Simulation summary

cubic diamond (carbon), Cu in an interstitial position (Cuᵢ), charge +1 by DFT (r2SCAN) (remark: rough, as a distortion around the defect is nearly unstable) => Cu–C bond-stretching force constant (4 nearest C neighbours) 26.6 eV/Å², Cu–C stretching force constant for the 5th to 10th nearest C atoms 10.8 eV/Å²